{"formula": "VSn2PtS8", "sg": "P2/m", "xc": "r2SCAN+rVV10", "total magnetic moment per atom [μ_B/atom]": 0.08}